clean Mo(110) surface after addition of 3.6 Br/nm², recoil ejection of Br from the surface, 4.458 eV primary knock-on atom Br in the topmost position, 3 Br–Mo bonds to the slab, directed along the normal toward vacuum, 0.84 nm² cell, 0 K, one simulation / r²SCAN molecular dynamics / kinetic energy of the bromine atom's motion normal to the surface at 16.5 fs into the trajectory 3.84 eV / kinetic energy of the bromine atom's motion normal to the surface at 35.34 fs into the trajectory 2.85 eV / kinetic energy of the bromine atom's motion normal to the surface at 53.53 fs into the trajectory 2.12 eV / kinetic energy of the bromine atom's motion normal to the surface at 79.4 fs into the trajectory 1.44 eV / kinetic energy of the bromine atom's motion normal to the surface at 110.61 fs into the trajectory 1.02 eV / kinetic energy of the bromine atom's motion normal to the surface at 140.23 fs into the trajectory 0.81 eV